First-principles data

According to DFT-LDA, GaNaSTe in P-3m1, trigonal has a formation energy of -0.25 eV per atom.
At the HSEsol level, F6PbTi in Fm-3m, cubic shows a theoretical bandgap of 5.48 eV.
According to MACE-MPA-0 (machine-learned potential), In2GaAlP3As in Cm (on the lattice of In2GaAlP3Sb) (remark: without LO-TO splitting) has a highest Γ-point phonon frequency of 347 1/cm.
According to r2SCAN meta-GGA, TiMo2SiC4 in P3m1 has a lowest zone-center optical phonon frequency (negative if imaginary) of 114.5 1/cm.
According to WC, ZnNi2Ga in P4/mmm has a V/N of 11.8 Å3/atom.
According to MS-PBEl, Fe2PbS4 in I4/m, tetragonal (remark: doubtful: it includes the strain energy of another functional's geometry) has a formation energy of -0.29 eV per atom.
At the HSE06 hybrid DFT level, CdPb3Se4 in Pm-3m, cubic shows a theoretical bandgap of 0.00 eV.
According to PET-MAD-S 1.6 (machine-learned potential), Ag2Ga2Y in I4/mmm, tetragonal has a formation energy of -0.44 eV per atom.